formula, symmetry, system, method, remark, result
reaction [Pd(C2H3O2)(H2O)3]⁺ + C2H3O2⁻ ⇌ [Pd(C2H3O2)2(H2O)2] + H2O in water, -, "ligand, in any protonation state: acetate", ωB97M-V/SMD//B3LYP-D4 with no outer waters, this method missed its lab check; the method's mean absolute error on like measurements is 9.3 log units, log10 K_assoc at T = 25 °C 10.4; standard reaction Gibbs energy at 25 °C -59.2 kJ mol⁻¹
"reconstructed, unterminated β-Ga2O3(010) slab", -, "recoil ejection of O from the surface, outermost O atom held by 2 O-Ga bonds to the surface, recoil direction 25° from the outward normal with random open azimuth, 1.37 nm² cell, 0 K", DFT (r2SCAN), not checked against measurements, unrelaxed removal energy of neutral O (all atoms fixed) 6.33 eV
gaseous PH2(NiPr2), -, name: (diisopropylamino)phosphine, r2SCAN-D4//ωB97X-D3(BJ), not checked against measurements; the ion is at best metastable, adiabatic IE 7.15 eV
Si-doped monoclinic Hf0.75Zr0.25O2 (P21/c) with 6.25% of cation sites substituted, -, "zero stress, one Hf23Zr7Si2O64 special quasirandom structure (SQS)", r2SCAN+rVV10, -, density 8.806 g/cm³; effective polar-mode frequency 350 1/cm
α-cristobalite SiO2(101) slab bearing 4.9 single silanols (≡Si-OH) per square nanometer of surface, -, "band of the O-H stretch of OH bonded to La and Si (one mode per cell) at the reacting site before the step La-O-H* + HfCl4 → La-O-HfCl3* + HCl (earlier: LaCp3 binds at O-H and loses Cp as CpH, then H2O replaces the grafted group's Cp with OH, releasing CpH (twice)), 1.6 nm² surface cell", DFT (PBEsol), "not checked against measurements; other bonds also changed, which the equation doesn't show; rough, from few k-points", "absolute IR intensity A per cell (E ∥ surface, both directions summed) 390 km/mol"
gaseous MeC≡CMe, -, name: 2-butyne, binary-encounter-Bethe (BEB) theory on G0W0 levels//ωB97X-D3(BJ), this method missed its lab check, peak electron-impact TICS 10.4 Å²
cubic zirconium nitride (ZrN), Fm-3m, iridium at the nitrogen position (Ir(N)), optB86b-vdW on r2SCAN geometries, not checked against measurements, "Ir impurity formation energy, referenced to bulk Ir and N2 6.38 eV"
a-Ga-Zn-O (cation ratio Ga:Zn = 1:1), -, "O atom (bonded to 4 Zn; 3.20 Å from the defect) at an O vacancy with one H 4.0 Å away (charge -1; as H on metal; the missing O was bonded to 2 Ga and 2 Zn; the metals nearest to the vacant site are Ga at 1.3 Å, Zn at 1.8 Å, Zn at 2.1 Å, Zn at 3.2 Å and Zn at 3.4 Å)", DFT (r2SCAN), such values missed their lab check; a learned potential made the glass; metals trap two of the electrons, ¹⁷O QCC (C_Q) 0.92 MHz; EFG asymmetry parameter η 0.80
Ru(0001) slab with H adatoms in threefold fcc sites at full monolayer coverage, -, "C atom (in C8H22N2Si; bonded to N and 3 C; C-N 1.48 Å, C-C 1.53 Å) of reacted SiH2(NHtBu)2 (turned into C8H23N2Si (with H from the slab, on Ru)), θ = 0.63 nm⁻²", PBEsol ΔSCF on r2SCAN+rVV10 geometries, "not checked against measurements; other products may be lower; the hole is probably overscreened in this small cell; a charge-transfer final state, so the main line may lie higher", "core-level C 1s binding-energy shift (relative to C bonded to N and 3 C in gaseous SiH2(NHtBu)2, after adding the adsorbate-free surface's work function) 0.18 eV"
elementary step SiH3Cl* → SiH2Cl* + H* on the Co/Si-terminated CoSi(100) surface precovered by 3.2 Me-amd nm⁻², -, "1.56 nm² cell, Me-amd: N,N'-dimethylacetamidinate", RPBE//rev-vdW-DF2, "the layer has a lower arrangement that the search missed; the surface itself rearranges; the layer rearranges into a higher form than its reference, and a lower one may exist; the clean surface's cell may differ in width", "TS energy shift, covered minus clean surface, gas-referenced 1.44 eV"
HfZrO4, Pc, "Ga on Hf's site next to interstitial H, polar orthorhombic phase, Hf and Zr in alternate (001) planes, charge +1, spin 1/2, about C1 symmetry, nucleus: O with 2 Hf at 2.10 to 2.18 Å, 1 Zr at 2.25 Å and 1 O at 2.27 Å, 2.27 Å from the atom with the most spin", r2SCAN on HSE06 geometries, "a lower, rearranged state exists; in a test radical the isotropic part was over 25% off the all-electron value", isotropic ¹⁷O hyperfine constant A_iso -73.3 MHz; anisotropic ¹⁷O hyperfine coupling constant b (A∥ = a + 2b) -61.6 MHz
cubic C, Fd-3m, "substitutional tin dopant adjacent to a substitutional aluminum dopant (Sn(C)–Al(C)), charge 0, spin 1/2, about Cs symmetry, nucleus: C with 4 C at 1.48 to 1.59 Å, 2.3 Å from the atom with the most spin, mean of 2 alike", hybrid DFT (HSE06), -, ¹³C hyperfine tensor eigenvalue with the smallest absolute value 31.2 MHz; ¹³C hyperfine principal value A2 (intermediate in magnitude) 31.6 MHz; largest-magnitude principal component of the carbon-13 HFC tensor 37.1 MHz; core-polarization correction to the ¹³C Fermi-contact hyperfine coupling -0.92 MHz
cubic InP, F-43m, "phosphorus-on-indium antisite adjacent to beryllium at the indium position (P(In)–Be(In)), charge -1, Cs symmetry, local vibrational mode: the 5th highest of 13 found about its light atoms", DFT (r2SCAN), further local modes may be missing; the cell may be too small; may lie within the host's longitudinal optical band, lesser of the fractional contributions to the mode kinetic energy from the 2 P neighbours 2.26 Å away from the Be of the defect 0.04; modal kinetic energy fraction (one P at 2.90 Å from the defect P) 0.04
amorphous InGaZnO4 network, -, "one Ar atom, min.-energy site, 1 cell, d(center–nearest atom) = 2.09 Å in pristine glass, min. contact d(Ar···Zn) = 2.49 Å", r2SCAN+rVV10, not checked against measurements; a learned potential made the glass; bonds of the glass change, "gas insertion energy E_ins (w.r.t. the free gas, negative for binding) 1.25 eV; zero-point vibrational energy (ZPVE) correction to the solution energy 0.03 eV"
excess carbon atom in a-Ta50C25N25, -, "single-cell result, rate-determining transition state of the easiest path percolating through the periodic cell, local environment C 1.33, Ta 1.96, Ta 2.23, Ta 2.34 Å, without zero-point energy", PBEsol on rescaled r2SCAN geometries, "not checked against measurements; exchange with the host's own atoms wasn't searched, and may be easier; for H in metallic glasses such barriers are mostly above the measured ones; a learned potential made the glass", "activation energy of permeation per atom, from diamond 2.66 eV; activation energy for diffusion Qd 3.15 eV"
Te-site-doped 2H-MoTe2 (P63/mmc) with an atomic ratio Sb/(Te + Sb) of 2.08% (5.4×10²⁰ cm⁻³), -, "layered bulk, neutral dopants in a periodic supercell, undoped r2SCAN+rVV10 lattice parameters, without SOC", LAK on r2SCAN+rVV10 geometries, the same calculation in HSE06 missed its lab check, Drude effective mass for an equal density of holes in the rigid bands of the undoped host 1.18 m_0; rigid-band unscreened plasma energy of the pristine host at equal hole density 0.794 eV
bare MgO(100) surface, -, "band of the C-H stretch of CH3 bonded to N (the 3rd highest in wavenumber of 3 such; 2 modes per cell) at the reacting site after the step SiMe3(NMe2) → SiMe3* + NMe2*, 1.4 nm² surface cell", rev-vdW-DF2, such values missed their lab check in r2SCAN+rVV10; the product may have lower forms, ω_harm (intensity-weighted mean) 2629 1/cm
amorphous In-Ga-Zn-O (In:Ga:Zn = 5:1:6), -, "Ga atom (bonded to 4 O; 3.92 Å from the defect) at an O vacancy (charge 0; the missing O was bonded to 4 Zn; nearest metals Zn at 1.6 Å, Zn at 1.6 Å, Zn at 1.7 Å, Zn at 2.1 Å and Ga at 3.5 Å)", HSE06 on r2SCAN geometries, such values missed their lab check; a learned potential made the glass, C_Q(⁷¹Ga) -11.7 MHz
wurtzite AlN, -, "zirconium at the aluminum position adjacent to titanium at the aluminum position (Zr(Al)–Ti(Al)), charge 0, spin 1, about Cs symmetry, nucleus: Al with 4 N at 1.86 to 1.89 Å, 5.46 Å from the atom with the most spin, mean of 2 alike", r2SCAN on HSE06 geometries, the ground state is unsure; the isotropic part lacks core polarization, a_iso(²⁷Al) 6.38 MHz; b(²⁷Al) = (A∥ − A_iso)/2 0.49 MHz
monoclinic As2Se3, P21/c, "Au on As's site, on the 4e site with 3 Se neighbours at a mean 2.43 Å", DD-RSH-CAM, a lower state may be missing, "E_ZPL (electron capture, initial charge 0) 1.32 eV; Franck–Condon shift for electron capture at charge 0 0.25 eV; average phonon energy for electron capture in charge state 0 16 meV; lower bound on the Huang–Rhys factor S for electron capture in charge state 0 15.5; classical barrier for electron capture by multiphonon emission at a center of charge 0 1.16 eV; Eem (radiative e⁻ capture, initial charge 0) 1.07 eV"
single Ir adatom at a B-type step on Ir(111) with Al in every other edge site, -, -, r2SCAN+rVV10, "this method missed its lab check on barriers; the adatom is metastable, as it's lower once it enters or rearranges the surface; the program warned about an electronic state; the added element's arrangement is assumed", Ea for step descent by exchange (initial state at the upper step edge) 0.171 eV
2H-MoSe2, -, "iron at an interstitial site (Fe(i)), chemical potentials referenced to the elemental phases", r2SCAN+rVV10 with HSE06 band edges, a lower state may be missing; not checked against measurements, formation energy with the Fermi level at midgap 2.11 eV; equilibrium charge state for a mid-gap Fermi level 1 e
reaction Zr(CH3O)(MeCp)(CH3)* → Zr(CH3O)(CH3)* + (MeCp)* on Si-terminated ZrSi2(021) (axes c < a < b), -, -, r2SCAN+rVV10//rev-vdW-DF2, the same calculation in rev-vdW-DF2 missed its lab check, Ea from the adsorbed reactant 2.19 eV
hydroxyl-terminated alpha-Al2O3(0001) with 5.1 terminal and 5.1 bridging OH groups per square nanometer, -, "C atom (in C9H17N2Zr; bonded to 3 H and N; one of 4 alike) of the adsorbed product of the step O-H* + ZrCp(NMe2)3 → O-Zr(C5H5)(NMe2)2* + HNMe2, θ = 0.73 nm⁻²", r2SCAN on r2SCAN+rVV10 geometries, the product may have lower forms, "Bader atomic charge q(C) in the electronic ground state 0.41 e; final-state partial charge on C from Bader analysis, including the charge of the core hole -0.75 e; adsorbate's uptake of Bader electrons in response to core ionisation (overstates the charge transfer) 0.07; initial-state ΔBE(C 1s) range across like atoms (max − min) 0.32 eV"